DFT results

H-terminated Si(100)-(2×1) with one H per dimer atom, reaction Si-H* + Ge(NMe2)4 → Si-Ge(NMe2)3* + HNMe2 (ligand exchange on a hydrogen-ended surface), calculated in a cell of 1.18 square nanometers / r2SCAN+rVV10 / zero-point energy correction to the activation barrier from the adsorbed state 0.13 eV / ZPE(TS) − ZPE(separated reactants) 0.14 eV / zero-point energy correction to the adsorption energy before reaction 0.01 eV / ZPE correction to the reaction energy from separated reactants to separated products 0.08 eV
α-cristobalite SiO2(101) with 4.9 single silanols per nm², reaction O-SiH(NMe2)(OH)* + H2O → O-SiH(OH)2* + HNMe2 (co-reactant's ligand exchange; following O-H* + SiH(NMe2)3 → O-SiH(NMe2)2* + HNMe2 and then O-SiH(NMe2)2* + H2O → O-SiH(NMe2)(OH)* + HNMe2; the grafted Si is bonded to one O of the surface), 1.63 nm² cell / r2SCAN+rVV10 / zero-point energy correction to the activation barrier from the adsorbed state 0.05 eV / ZPE(TS) − ZPE(separated reactants) 0.15 eV / zero-point energy correction to the adsorption energy before reaction 0.11 eV / ZPE correction to the reaction energy from separated reactants to separated products 0.07 eV